Simulation summary

1. eta8-Sn4Cu5: r²SCAN nearest-neighbour spacing d(Cu–Cu) 2.52 Å, nearest-neighbour Cu–Sn distance 2.62 Å
2. triclinic CrMnLa2O6 (space group #2): r²SCAN+U bulk modulus B 168 GPa
3. rhombohedral NpSc3Li4Se8 (space group #166): r²SCAN electric field gradient V_zz at Sc 0.48 ×10²¹ V/m², η_Q(Sc) 0.98, Sc quadrupolar coupling constant C_Q (absolute value) 2.54 MHz, highest Sc NQR frequency 0.487 MHz
4. tetragonal SnPdCu2Se4 (space group #121): r²SCAN density of states at the Fermi energy including spin-orbit interaction 0.69 per eV per atom
5. UNb2O7 (space group Cmcm): r²SCAN+U abs(m_spin) on U (SOC) 1.53 Bohr magnetons, total spin mag. moment incl. SO coupling 1.87 μB per formula unit
6. ScCu4Au (space group F-43m): r²SCAN plasma frequency 4.12 eV, square root of the mean-square Fermi velocity 3.94 ×10⁵ m/s, product of resistivity and mean free path 13.3 ×10⁻¹⁶ Ω m²
7. La2FeSbO7 (space group Imma): r²SCAN+U bulk modulus B 171 GPa
8. triclinic MnNb3P6O24 (space group #1): r²SCAN+U nearest-neighbour P–O distance 1.48 Å, nearest-neighbour Mn–O distance 1.90 Å, nearest-neighbour Nb–O distance 1.93 Å
9. tetragonal AgThPO (space group #129): HSE calculated VBM–CBM gap 0.41 eV
10. C8H6N2O5W (space group P-1): r²SCAN+rVV10 N 2p orbital occupancy per atom 3.8, barycentre of the filled part of the N 2p band referenced to the valence band edge E_v -5.89 eV, H 1s orbital occupancy per atom 0.6, barycentre of the filled part of the H 1s band referenced to the valence band edge E_v -6.74 eV
11. trigonal SnInTe3 (space group #162): r²SCAN+rVV10 shifted to the HSE06 gap calculated optical absorption onset relative to E_g 0.58 eV, threshold energy for direct absorption of 10 per micrometer 1.61 eV, absorption coefficient at 589 nm from direct transitions 37 per μm, maximum theoretical PV efficiency for a 0.5-micrometer-thick absorber (direct absorption only) 14.3 %
12. monoclinic Cr2ZnO6 (space group #12): r²SCAN+U effective mass of electrons 7.00 mₑ